DFT results

At the r2SCAN+rVV10 level, tetrakis(dimethylamido)hafnium adsorbed on a full inhibitor layer of ethanol (bound by EtOH + OH* → C2H5O* + H2O; 4.1 per nm²), less one molecule per cell, on OH-terminated amorphous TiO2 (4.1 OH nm⁻²) (1.46 nm² supercell) (remark: one patch of a glass that a learned potential made) shows a d_min(Hf_molecule–O_surface) of 2.46 Å, a shortest distance from the molecule's Hf to an inhibitor's O of 2.26 Å, a d_min(N_molecule–Ti_surface) of 2.12 Å, a vertical distance of the precursor's Hf above the undisturbed layer's highest heavy atom of -0.6 Å and a net molecular charge in the adsorbed state (Bader partitioning) of 0.17 e.
At the r2SCAN+rVV10 level, HfCl4 adsorbed on a full inhibitor layer of bis(dimethylamino)dimethylsilane (bound by SiMe2(NMe2)2 + H* → SiC4H12N* + C2H7N; 1.4 per nm²), less one molecule per cell, on Cu2O(100) with 5.6×10¹⁴ cm⁻² bridging OH (copper native oxide model) (1.43 nm² supercell) shows a d_min(Hf_molecule–O_surface) of 2.29 Å and a net molecular charge in the adsorbed state (Bader partitioning) of -0.12 e.
According to r2SCAN+rVV10, Hf(NO3)4 adsorbed on β-Si3N4(0001) with 6.0 OH and 6.0 NH per nm² (1.50 nm² cell) (remark: includes a surface proton's move; the slab has a lower form) has a d_min(Hf_molecule–O_surface) of 2.00 Å, a d_min(O_molecule–H_surface) of 2.01 Å, a maximum Hf-O bond elongation upon adsorption of 6 % and a net molecular charge in the adsorbed state (Bader partitioning) of -0.21 e.
At the r2SCAN+rVV10 level, HfCl4 adsorbed on a full inhibitor layer of benzotriazole (bound by benzotriazole + OH* → C6H4N3* + H2O; 2.1 per nm²) on amorphous SiO2 with 4.1 OH per nm² (1.45 nm² cell) (remark: one patch of a glass that a learned potential made; the slab has a lower form) shows a d_min(Hf_molecule–O_surface) of 2.29 Å, a vertical distance of the precursor's Hf above the undisturbed layer's highest heavy atom of -0.9 Å and a net molecular charge in the adsorbed state (Bader partitioning) of -0.05 e.
According to r2SCAN+rVV10, HfI4 adsorbed on a full inhibitor layer of butanethiol (bound by BuSH + OH* → C4H9S* + H2O; 3.3 per nm²), less one molecule per cell, on OH-terminated amorphous HfO2 (6.7 OH nm⁻²) (1.19 nm² supercell) (remark: one patch of a glass that a learned potential made) has a d_min(Hf_molecule–O_surface) of 2.09 Å, a vertical distance of the precursor's Hf above the undisturbed layer's highest heavy atom of 0.2 Å and a net molecular charge in the adsorbed state (Bader partitioning) of 0.00 e.
According to r2SCAN+rVV10, HfCl4 adsorbed on a full inhibitor layer of 3-hexyne (bound by hexyne + H* → C6H11*; 2.7 per nm²), less one molecule per cell, on OH-terminated a-MoO3 (4.1 OH/nm²) as a model for molybdenum native oxide (1.46 nm² supercell) (remark: one patch of a glass that a learned potential made) has a d_min(Hf_molecule–O_surface) of 2.16 Å, a vertical distance of the precursor's Hf above the undisturbed layer's highest heavy atom of 0.0 Å and a net molecular charge in the adsorbed state (Bader partitioning) of -0.06 e.